Q: What does r2SCAN give for the (10-1) surface of Ni4Ge3Si [Pm] (ending in Ge over Si)?
A: The work function φ is 5.02 eV.

Task: estimate the r²SCAN+rVV10 on a learned potential's paths result for vacancy-mediated La self-diffusion in Bi8Cu3La4 [#115] (path: the easiest that leads in all three directions).
Answer: migration energy for three-dimensional diffusion 4.45 eV